Q: What does DFT (PBEsol) give for Ga$_3$AlNAs$_3$ (R3m)?
A: The volume is 20 Å³/atom.

Task: estimate the PET-OMat-S (machine-learned potential) result for FeRhPdGa (F-43m).
Answer: volume 14 Å³/atom

Q: What does MACE-MPA-0 (machine-learned potential) give for In$_7$Te (Fm$\bar{3}$m) ([110] axis strained uniaxially by +0.75%)?
A: The volume is 28 Å³/atom.

Task: estimate the DFT (r2SCAN) result for GaAlBi2 (Pmm2).
Answer: volume 32 Å³/atom

Q: What does DFT (r2SCAN) give for AgNi3Au3In3 (P3m1)?
A: The volume is 18 Å³/atom.

Task: estimate the optPBE-vdW result for Mg$_5$La (P4/mmm).
Answer: volume 26 Å³/atom

Task: estimate the DFT (PBEsol) result for TaNb2N3 (Immm) (at 1.5 GPa).
Answer: volume 10 Å³/atom

Q: What does DFT (r2SCAN) give for ordered Ti$_{1.5}$Hf$_{1.5}$V (Immm) (at p = 4 GPa)?
A: The volume is 17 Å³/atom.